Calculated properties

## clean (111) surface of rhodium, surface Rh atom (bonded to H and 9 Rh; level with the adsorbate-free surface's top heavy atom; one of 3 alike) beside reacted HBr (split into Br (on Rh) and H (on Rh)), adsorption density 1.01 nm⁻²
RPBE ΔSCF on r²SCAN+rVV10 geometries results
remark: other products may be lower
binding energy E_b of the rhodium 3d5/2 level with respect to the Fermi energy after calibration to one experimental line: 306.80 eV
E_B(Rh 3d5/2) − E_B(substrate Rh 3d5/2): -0.42 eV